Simulation summary

Crystal & System & Functional & Remark & Interatomic distance between bonded O and Ti atoms [Å] & Oxygen–silicon bond distance to the adsorbate [Å] \\
\hline
O-terminated TiN(111) (1 ML of O on the sites of the next N layer, with H on one third of the O atoms) & surface O atom (bonded to 3 Ti, and to Si of the adsorbate; 0.1 Å above the adsorbate-free surface's top heavy atom) beside the adsorbed product of the step O-H* + SiMe3(NMe2) → O-SiMe3* + HNMe2, surface concentration Γ = 1.08 nm⁻² & r²SCAN+rVV10 & an idealized termination; the product may have lower forms & 2.17 & 1.72 \\